| Formula | Symmetry | System | Functional | Remark | Surface formation energy [J m⁻²] |
|---|---|---|---|---|---|
| MoPt3Ni3 (0001) surface | P6_3/m | 4.3 Å thick layer | vdW-DF2 | doubtful: it includes the strain energy of another functional's geometry | 1.08 |